DFT (PBE) run on CaBe2Ge2 (space group P4/nmm), neutral Ge vacancy (4-fold site), 30-atom cell finished: density of states within about 0.4 eV of the Fermi level = 0.166 states/eV per atom
DFT-LDA run on Sn3Si7 (space group R3m) finished: density of states within about 0.4 eV of the Fermi level = 0.066 states/eV per atom
DFT (PBE) run on NiAl2 (space group #139), point defect C_{i}^{0}, 27-site supercell finished: density of states within about 0.4 eV of the Fermi level = 0.335 states/eV per atom
optB88-vdW run on Hf3Zr2N5 (space group #166), point defect v_{N}^{0} (site 1 of 3), 30-site supercell finished: density of states within about 0.4 eV of the Fermi level = 0.321 states/eV per atom
r2SCAN meta-GGA run on Pt3PdGeSi3 (space group #6), point defect v_{Ge}^{0}, 32-site supercell finished: density of states within about 0.4 eV of the Fermi level = 0.226 states/eV per atom
DFT (PBE) run on CoPtCu (space group #156) finished: density of states within about 0.4 eV of the Fermi level = 0.960 states/eV per atom, spin polarisation near the Fermi level = -62.54 %, largest spin moment on one atom = 1.775 μB
PBEsol+D3(BJ) run on lautite (CuAsS), point defect P_{As}, x_P = 25% finished: density of states within about 0.4 eV of the Fermi level = 0.105 states/eV per atom
DFT (PBE) run on SnSi2Ge3 (space group #156), point defect Sb_{Ge} (next to 1 Si and 3 Sn), site fraction 1/12 (remark: doubtful) finished: density of states within about 0.4 eV of the Fermi level = 0.171 states/eV per atom
rSCAN run on Mg4InSb (space group #166), point defect Ga_{Sb}, site fraction 1/4 finished: density of states within about 0.4 eV of the Fermi level = 0.206 states/eV per atom
DFT (PBE) run on WMoGe2Si2 (space group P4mm), V substituting for W, 1 in 4 finished: density of states within about 0.4 eV of the Fermi level = 0.228 states/eV per atom
AM05 run on CoNi3Si4 (space group #6), point defect v_{Ni}^{0} (site 1 of 3), 32-site supercell finished: density of states within about 0.4 eV of the Fermi level = 0.288 states/eV per atom
DFT (PBEsol) run on Li (space group #225), point defect B_{i}^{0}, 36-site supercell finished: density of states within about 0.4 eV of the Fermi level = 0.464 states/eV per atom